{"compound": "a-In–Ga–Zn–O with cation ratio In:Ga:Zn = 4:2:3", "system": "O atom (bonded to 2 In, 1 Ga and 1 Zn at 1.88 to 2.43 Å), pristine structure from quench run 2", "method": "r2SCAN meta-GGA", "remark": "such values missed their lab check; a learned potential made the glass; the sign means little, as η is near 1", "oxygen-17 quadrupolar coupling C_Q [MHz]": 1.66, "quadrupolar asymmetry parameter η_Q": 0.95}
{"compound": "amorphous InGaZnO4 (a-InGaZnO4)", "system": "10 non-hydroxyl O atoms (those within 4 Å of the defect) at interstitial H (charge +1; as a hydroxyl; nearest metals Ga at 2.4 Å, Zn at 2.5 Å, Zn at 2.7 Å, Zn at 2.8 Å and Ga at 3.0 Å)", "method": "r2SCAN meta-GGA", "remark": "not checked against measurements; a learned potential made the glass; without the cell's charged background, about 0.2 eV higher per unit of positive charge", "initial-state ⟨E_B(defect) − E_B(no defect)⟩ for the O 1s level of the same atoms [eV]": 0.15}